First-principles data

1. amorphous oxide of Ga and Zn in the atomic ratio 1:2, O atom (bonded to 1 Ga and 3 Zn; 2.71 Å from the defect) at an O vacancy holding one H (charge -1; as H on metal; the missing O was bonded to 1 Ga and 3 Zn; nearest metals Zn at 1.8 Å, Zn at 1.9 Å, Zn at 1.9 Å, Ga at 2.3 Å and Zn at 3.2 Å): r²SCAN (remark: such values missed their lab check; a learned potential made the glass; metals trap two of the electrons, and in HSE06 such forms are almost never as stable as charge +1) electric quadrupole coupling constant C_Q of the O-17 nucleus -2.46 MHz, electric field gradient asymmetry parameter 0.83
2. amorphous In-Zn oxide (In:Zn = 1:1), O atom (bonded to 4 In; 3.91 Å from the defect) at an O vacancy with one H 4.6 Å away (charge -1; as H on metal; the missing O was bonded to 3 In and 1 Zn; the metals nearest to the vacant site are In at 1.7 Å, In at 2.3 Å, In at 2.5 Å, In at 2.5 Å and Zn at 3.5 Å): HSE06 on r2SCAN geometries (remark: such values missed their lab check; a learned potential made the glass; it may ionize in a larger cell; metals trap two of the electrons, and in HSE06 such forms are almost never as stable as charge +1) electric quadrupole coupling constant C_Q of the O-17 nucleus -2.41 MHz